Computed values

Q: What does GGA-PBEsol give for NiAgCu2 (space group P2/m) (+1% (100) biaxial strain)?
A: The DOS within ~0.2 eV of E_F is 0.506 states/eV per atom, the mean Fermi velocity ⟨v_F⟩ is 5.133 10⁵ m/s, the strain-induced change in total energy is 2.001 meV/atom and the mean in-plane stress σ_∥ (positive = tensile) is 2.754 GPa.

Q: What does PBEsol+SOC give for Co9ZnGa2 (space group P4/mmm)?
A: The DOS within ~0.4 eV of E_F is 1.440 states/eV per atom, the maximum spin magnetic moment on a single atom is 1.546 μ_B and the maximum magnitude of the site-projected orbital moment is 0.117 μ_B.

Task: estimate the DFT-LDA result for U2Ir2In (space group P4/mbm).
Answer: total magnetic moment per atom 0.1 μB/atom

Q: What does GGA-PBEsol give for Mn4Se3S (space group P-43m) (fixed Mg4Se3S cell)?
A: The total magnetic moment per atom is 2.5 μB/atom.

Q: What does r²SCAN give for Cu2TiSe2Te (space group Imm2) (+3% biaxial strain in the (001) plane, other dimensions held) (remark: doubtful: two programs disagree under PBEsol)?
A: The conduction-band effective mass is 1.54 m_e.

Q: What does MACE-MPA-0 (machine-learned potential) give for Pb2PdO3 (space group Immm)?
A: The heat of formation is -0.9 eV/atom.

Task: estimate the r²SCAN result for CoNi4Al5 (space group P3m1) (8 GPa).
Answer: total magnetic moment per atom 0.2 μB/atom

Task: estimate the r2SCAN+rVV10 result for Hf2AuNiCu2In2 (space group P-4m2).
Answer: DOS within ~0.2 eV of E_F 0.210 states/eV per atom

As measured, Ne (solid, Fm-3m) has an exciton binding energy of 4.12 eV (n=1 bulk exciton, J=1/2, gap minus n=1 energy).
Q: What does HSE06+BSE give for Ne (space group Im-3m)?
A: The lowest direct exciton binding energy is 3.938 eV, the energy of the first bright exciton is 10.75 eV and the real part of the complex refractive index at 589 nm with excitonic effects is 1.163.

Task: estimate the MACE-MPA-0 (machine-learned potential) result for LaZrPt2Ge2 (space group P-3m1).
Answer: cell volume per atom 21 Å^3/atom

Task: estimate the r²SCAN result for HfPtS4 (space group I41md).
Answer: calculated density 6.775 g/cm³, mean nearest-neighbor separation 2.405 Å, unit-cell parameter a 8.061 Å, cell parameter along the c axis 7.570 Å and average distance from the Hf site to its 6 nearest neighbors 2.501 Å

Task: estimate the MACE-MPA-0 (machine-learned potential) result for BaCa2Sn (space group Cmcm) (remark: doubtful: it relaxed to a cell whose proportions differ from the given one's by over 8%).
Answer: cell volume per atom 40 Å^3/atom

Q: What does r²SCAN give for Cr2Pt9Cu (space group P4/mmm)?
A: The calculated band gap is 0.0 eV.

As measured, BiOF (zavaritskite, P4/nmm) at ambient pressure has a refractive index of 2.213 (at 589 nm).
Q: What does HSE06+BSE give for BiOF (space group R-3m) (9 GPa)?
A: The lowest direct exciton binding energy is 0.375 eV and the real part of the complex refractive index at 589 nm with excitonic effects is 2.339.

Q: What does DFT-LDA give for Ag3AlGa2S6 (space group P31m) (P31m configuration, 33% heteroatomic pairs) (remark: doubtful: it includes the strain energy of another functional's geometry)?
A: The relative energy vs. the P31m ordering with 67% heteroatomic pairs is -0.324 meV/atom.

When unstrained MnFe2Si (L2_1, Fm-3m) is measured, the saturation moment per atom is 0.44 μB.
Task: estimate the r²SCAN result for MnFe2Si (space group Fm-3m) (+2% biaxial strain in the (001) plane).
Answer: total magnetic moment per atom 1.7 μB/atom